Calculated properties

Crystal, Space group, System, Theory, Remark, Result
SiSe2, P21/c, "Si on Se's site, site 4e at 0.49 0.19 0.73", r2SCAN+rVV10 with HSE06 band edges, -, zero phonon line (hole capture at charge -1) 2.07 eV; relaxation energy (hole capture at charge -1) 0.59 eV; mean phonon energy (hole capture at charge -1) 25 meV; classical barrier to nonradiative capture (hole capture at charge -1) 0.92 eV; emission peak if radiative (hole capture at charge -1) 1.48 eV; emission width at 300 K (hole capture at charge -1) 0.43 eV
Zn2GeSiP4, I-4, "vacancy on the Zn sublattice (V_Zn), multiplicity 2, Wyckoff letter c, fractional position 0, 0.5, 0.25", r2SCAN with HSE06 band edges, further charges may be stable, zero phonon line (electron capture at charge +2) 1.37 eV; relaxation energy (electron capture at charge +2) 0.21 eV; mean phonon energy (electron capture at charge +2) 33 meV; lower bound on the Huang Rhys factor (electron capture at charge +2) 6.4; classical barrier to nonradiative capture (electron capture at charge +2) 1.56 eV; emission peak if radiative (electron capture at charge +2) 1.15 eV